Simulation summary

Cs2TaOBrCl4 (space group I4mm)
functional: r2SCAN
atomic volume: 31.7 Å^3/atom

monoclinic MgNi₄Sb (space group #12)
functional: HSE06
formation energy from the elements: -0.13 eV per atom

LaAg2Si2 (space group I4/mmm)
functional: PBEsol
ρ_0λ along c: 16.76 10⁻¹⁶ Ω m²

orthorhombic ordered Sn₀.₅Ge₀.₂Si₀.₃ (space group #44), biaxially strained by -0.8% in the (100) plane
functional: PBEsol
atomic volume: 27.2 Å^3/atom